Relaxed structures from a DFT study of these cases:
- solid La(hmds)(C5Me5)2; molecular crystal
- gaseous La(hmds)(C5Me5)2

They can include metastable forms, forms that only their symmetry keeps from distorting, and reference structures, such as a clean host or a free molecule. Many lattices were held, and may come from another functional.

The crystal (LaSi2C26H48N), relaxed in rev-vdW-DF2 with the lattice free:
{"group": "P-3", "cell": {"a": 17.694, "c": 15.485}, "sites": [["C", "6g", 0.0121, 0.1646, 0.7165], ["C", "6g", 0.0124, 0.4848, 0.1955], ["C", "6g", 0.0246, 0.8805, 0.1227], ["C", "6g", 0.0329, 0.1774, 0.806], ["C", "6g", 0.0596, 0.7011, 0.4372], ["C", "6g", 0.0605, 0.5284, 0.6143], ["C", "6g", 0.0623, 0.7009, 0.0813], ["C", "6g", 0.0647, 0.5061, 0.7803], ["C", "6g", 0.0722, 0.907, 0.3194], ["C", "6g", 0.0839, 0.7502, 0.706], ["C", "6g", 0.0885, 0.2238, 0.6696], ["C", "6g", 0.0964, 0.5102, 0.6948], ["C", "6g", 0.1003, 0.8279, 0.8977], ["C", "6g", 0.102, 0.2274, 0.5737], ["C", "6g", 0.1158, 0.8433, 0.7302], ["C", "6g", 0.122, 0.8778, 0.8146], ["C", "6g", 0.1245, 0.5012, 0.8387], ["C", "6g", 0.1261, 0.5093, 0.9353], ["C", "6g", 0.135, 0.368, 0.1418], ["C", "6g", 0.1571, 0.4029, 0.387], ["C", "6g", 0.1764, 0.5086, 0.7004], ["C", "6g", 0.1938, 0.5034, 0.7894], ["C", "6g", 0.1987, 0.6533, 0.3831], ["C", "6g", 0.223, 0.6897, 0.1296], ["C", "6g", 0.235, 0.5195, 0.6255], ["C", "6g", 0.2389, 0.7236, 0.8287], ["H", "6g", 0.0026, 0.6356, 0.425], ["H", "6g", 0.0049, 0.5844, 0.8054], ["H", "6g", 0.0068, 0.1414, 0.941], ["H", "6g", 0.0113, 0.5063, 0.3869], ["H", "6g", 0.014, 0.7162, 0.6882], ["H", "6g", 0.016, 0.6308, 0.092], ["H", "6g", 0.026, 0.7369, 0.0808], ["H", "6g", 0.0285, 0.1055, 0.312], ["H", "6g", 0.0374, 0.5111, 0.1307], ["H", "6g", 0.0384, 0.9483, 0.1318], ["H", "6g", 0.0384, 0.75, 0.4326], ["H", "6g", 0.0406, 0.8217, 0.9275], ["H", "6g", 0.0436, 0.1771, 0.54], ["H", "6g", 0.0594, 0.8438, 0.558], ["H", "6g", 0.0652, 0.5029, 0.9611], ["H", "6g", 0.0671, 0.519, 0.2412], ["H", "6g", 0.0766, 0.6998, 0.5055], ["H", "6g", 0.0797, 0.8979, 0.3886], ["H", "6g", 0.0822, 0.5988, 0.6091], ["H", "6g", 0.0827, 0.5107, 0.5551], ["H", "6g", 0.0857, 0.7048, 0.0146], ["H", "6g", 0.0877, 0.7611, 0.887], ["H", "6g", 0.0884, 0.2177, 0.2857], ["H", "6g", 0.0887, 0.8844, 0.1195], ["H", "6g", 0.0912, 0.7131, 0.759], ["H", "6g", 0.0954, 0.3037, 0.1725], ["H", "6g", 0.1096, 0.3324, 0.3877], ["H", "6g", 0.1151, 0.4124, 0.1705], ["H", "6g", 0.1176, 0.3614, 0.0727], ["H", "6g", 0.1191, 0.7446, 0.6498], ["H", "6g", 0.1193, 0.291, 0.5443], ["H", "6g", 0.1354, 0.4332, 0.3379], ["H", "6g", 0.1371, 0.4603, 0.9685], ["H", "6g", 0.1414, 0.2937, 0.9469], ["H", "6g", 0.1502, 0.5843, 0.3711], ["H", "6g", 0.1541, 0.4301, 0.4503], ["H", "6g", 0.1796, 0.5739, 0.9562], ["H", "6g", 0.1831, 0.6181, 0.1316], ["H", "6g", 0.1947, 0.6771, 0.7803], ["H", "6g", 0.1989, 0.7348, 0.8762], ["H", "6g", 0.21, 0.4608, 0.584], ["H", "6g", 0.2215, 0.659, 0.4504], ["H", "6g", 0.2346, 0.6998, 0.648], ["H", "6g", 0.2437, 0.5732, 0.5828], ["H", "6g", 0.2511, 0.7089, 0.0642], ["H", "6g", 0.2551, 0.6703, 0.3408], ["H", "6g", 0.2679, 0.69, 0.8643], ["H", "6g", 0.278, 0.7094, 0.1746], ["La", "6g", 0.0405, 0.3368, 0.7507], ["N", "6g", 0.1122, 0.7189, 0.2599], ["Si", "6g", 0.1545, 0.729, 0.3613], ["Si", "6g", 0.1584, 0.7441, 0.1596]]}

A free molecule (26 C, 48 H, 1 La, 1 N and 2 Si atoms), relaxed in rev-vdW-DF2:
78
pbc="F F F"
H 2.152 0.327 3.393
H 3.845 -0.165 3.255
H 3.354 1.459 2.743
H 3.92 2.42 0.874
H 3.482 2.451 -0.848
H 4.946 1.611 -0.323
H 3.032 -3.138 2.152
H 1.871 -2.141 3.041
H 1.312 -3.215 1.74
H 2.787 0.844 -2.753
H 4.298 -0.039 -2.503
H 2.851 -0.908 -3.038
H 1.915 -2.713 -2.168
H 1.206 -3.386 -0.688
H 2.943 -3.57 -1.007
H 1.888 3.101 2.381
H 1.118 4.658 2.053
H 2.285 3.995 0.897
H 0.437 4.591 -2.033
H 1.065 2.998 -2.475
H 1.898 3.97 -1.244
H -1.002 3.446 3.444
H -0.113 1.919 3.516
H -1.879 1.913 3.315
H -2.658 3.525 -2.045
H -2.721 1.759 -2.142
H -1.382 2.646 -2.902
H -3.318 1.262 1.767
H -3.905 2.575 0.732
H -3.522 0.991 0.027
H -0.092 -1.218 2.475
H -1.563 -0.187 2.538
H -1.474 -1.702 3.439
H -4.212 -1.025 1.166
H -4.344 -2.618 0.389
H -4.166 -2.509 2.153
H -0.451 -4.176 0.981
H -2.068 -4.564 0.363
H -1.807 -4.406 2.115
H -3.549 -1.131 -3.643
H -4.148 -1.861 -2.137
H -3.723 -0.14 -2.173
H -0.382 -3.724 -2.477
H -1.55 -3.4 -3.785
H -2.111 -4.055 -2.231
H 0.603 -0.806 -2.812
H -0.508 0.598 -2.646
H -0.621 -0.463 -4.037
N -1.343 -1.388 -0.383
C 3.046 0.405 2.747
C 3.896 1.82 -0.045
C 2.117 -2.527 2.04
C 3.203 -0.106 -2.373
C 2.091 -2.87 -1.093
C 1.466 3.723 1.575
C 0.906 3.68 -1.619
C -0.956 2.429 3.015
C -2.036 2.61 -2.017
C -3.196 1.728 0.778
C -1.199 -1.227 2.483
C -3.844 -2.061 1.198
C -1.526 -3.99 1.133
C -3.429 -1.132 -2.547
C -1.395 -3.355 -2.693
C 2.809 -0.111 1.356
C 3.142 0.536 0.133
C 2.34 -1.425 1.044
C 2.852 -0.367 -0.936
C 2.373 -1.586 -0.37
C 0.331 3.054 0.859
C 0.058 3.074 -0.538
C -0.801 2.488 1.521
C -1.257 2.545 -0.735
C -1.789 2.189 0.536
C -0.437 -0.465 -2.95
Si -1.969 -2.158 1.008
Si -1.671 -1.603 -2.047
La 0.281 0.29 0.08
